Simulation summary

With DD-RSH-CAM, we obtain for Pt_i in ordered Ga0.125Al0.875N [Cm] (chemically ordered alloy) a closest platinum–nitrogen distance, charge state +4 of 2.07 Å, a closest platinum–nitrogen distance, charge state +3 of 2.13 Å, a closest platinum–nitrogen distance, charge state +1 of 1.94 Å, a closest platinum–nitrogen distance, charge state 0 of 1.97 Å, a closest platinum–nitrogen distance, charge state -1 of 2.00 Å and a closest platinum–nitrogen distance, charge state -2 of 2.00 Å.